First-principles data

amorphous In-Ga oxide (In:Ga = 1:2), Ga atom (bonded to 6 O at 1.89 to 2.25 Å), defect-free, quenched sample 3 by HSE06 on r2SCAN geometries (remark: such values missed their lab check; a learned potential made the glass) -> ⁷¹Ga C_Q 18.7 MHz
amorphous Ga-Zn oxide (Ga:Zn = 1:1), Ga atom (with a share of the trapped electrons; neighbours O at 1.86, 1.90 and 1.98 Å; nearest metal Zn at 2.44 Å; 3.14 Å from the defect) at an O vacancy holding one H (charge -1; as H on metal; the missing O was bonded to 2 Ga and 1 Zn; nearest metals Zn at 1.7 Å, Ga at 1.9 Å, Zn at 2.5 Å, Zn at 3.0 Å and Ga at 3.1 Å) by LAK on r2SCAN geometries (remark: such values missed their lab check; a learned potential made the glass; metals trap two of the electrons; includes a lasting rearrangement of the glass) -> ⁷¹Ga C_Q -28.2 MHz, EFG asymmetry parameter η 0.64